Crystal, System, Functional, Remark, Result
"initially unpassivated, dimerized silicon (100) in the buckled p(2×2) structure, after adsorbing 10.2 nitrogen atoms per nm²", "reaction 1/2 N2(g) → N(surface), 1.18 nm² cell", r²SCAN+rVV10, "this method missed its lab check on metals; a rebuilt layer, which a real surface needn't reach", mean energy of reaction for building up this coverage from zero -1.56 eV; mean differential reaction energy over the coverage step from 6.8 per nm² to this coverage -1.88 eV
Rh(111) + 5.4 S/nm² (adsorbed on the bare surface), "reaction H2S(g) → S(surface) + H2(g), 0.75 nm² cell", rev-vdW-DF2//r²SCAN+rVV10, r2SCAN+rVV10 missed its lab check; r2SCAN+rVV10's magnetism here may be an artefact, mean energy of reaction for building up this coverage from zero -2.28 eV
"4H-SiC(000-1) with one H on each top C atom, after adsorbing 1.0 HCl per nm²", "reaction HCl(g) → HCl(surface, split or whole), 0.98 nm² cell", rev-vdW-DF2//r²SCAN+rVV10, "r2SCAN+rVV10 missed its lab check on metals; a rebuilt layer, which a real surface needn't reach; on the hexagonally stacked one of this polytype's two terraces", mean energy of reaction for building up this coverage from zero -0.46 eV
"GaN(10-10) with NH2 singly capping each uppermost Ga and H singly capping each uppermost N, 2.0 NH2 per nm² of which are substituted by Br", "reaction NH2(surface) + HBr(g) → Br(surface) + NH3(g), 0.99 nm² cell", rev-vdW-DF2//r²SCAN+rVV10, not checked against measurements, mean energy of reaction for building up this coverage from zero -1.13 eV; mean differential reaction energy over the coverage step from 1.0 per nm² to this coverage -1.12 eV
Ag(100) + 12.0 O/nm² (adsorbed on the bare surface), "reaction H2O(g) → O(surface) + H2(g), 1.33 nm² cell", rev-vdW-DF2//r²SCAN+rVV10, "r2SCAN+rVV10 missed its lab check; a rebuilt layer, which a real surface needn't reach", mean energy of reaction for building up this coverage from zero 1.96 eV
"initially bare GaAs(110), after adsorbing 1.5 H per nm²", "reaction 1/2 H2(g) → H(surface), 1.35 nm² cell", HSE06//r²SCAN+rVV10, r2SCAN+rVV10 missed its lab check on metals, mean energy of reaction for building up this coverage from zero -0.06 eV
initially bare m-WO3(001) after substitution of 2.8 O/nm² by 2 Br per O removed, "reaction O(surface) + 2 HBr(g) → 2 Br(surface) + H2O(g), 1.08 nm² cell", HSE06//r²SCAN+rVV10, not checked against measurements, mean energy of reaction for building up this coverage from zero -0.18 eV; mean differential reaction energy over the coverage step from 1.8 per nm² to this coverage -0.18 eV
"Si0.5Ge0.5(100)-(2×1), with one H on each dimer atom, after adsorbing 3.3 HCl per nm²", "reaction HCl(g) → HCl(surface, split or whole), 1.23 nm² cell", RPA@PBEsol//r²SCAN+rVV10, "r2SCAN+rVV10 missed its lab check on metals; a rebuilt layer, which a real surface needn't reach; one random arrangement of the alloy", mean energy of reaction for building up this coverage from zero -0.78 eV
initially bare (100) surface of ZrN after replacing 4.8 N per nm² with 3 Cl each, "reaction N(surface) + 3 HCl(g) → 3 Cl(surface) + NH3(g), 0.84 nm² cell", r²SCAN+rVV10, "not checked against measurements; a rebuilt layer, which a real surface needn't reach", mean energy of reaction for building up this coverage from zero -3.54 eV; mean differential reaction energy over the coverage step from 2.4 per nm² to this coverage -2.63 eV
"SrTiO3(001) (tetragonal, TiO2-terminated), starting from the bare surface, with 7.4 O per square nanometre exchanged for 2 F apiece", "reaction O(surface) + 2 HF(g) → 2 F(surface) + H2O(g), 1.21 nm² cell", HSE06//r²SCAN+rVV10, "not checked against measurements; a rebuilt layer, which a real surface needn't reach; the slab may be too thin", mean energy of reaction for building up this coverage from zero -2.11 eV; mean differential reaction energy over the coverage step from 5.0 per nm² to this coverage -1.74 eV
"AlN(10-10) with OH singly capping each uppermost Al and H singly capping each uppermost N, 6.5 OH per nm² of which are substituted by Br", "reaction OH(surface) + 1/2 Br2(g) → Br(surface) + 1/2 O2(g) + 1/2 H2(g), 0.93 nm² cell", rev-vdW-DF2//r²SCAN+rVV10, not checked against measurements; the starting surface has a lower form, mean energy of reaction for building up this coverage from zero 2.15 eV
"initially bare NiSi(010), in the setting Pnma, whose b is the shortest axis, after adsorbing 3.5 O per nm²", "reaction H2O(g) → O(surface) + H2(g), 1.13 nm² cell", RPBE//r²SCAN+rVV10, "not checked against measurements; a rebuilt layer, which a real surface needn't reach; the starting surface has a lower form", mean energy of reaction for building up this coverage from zero -0.89 eV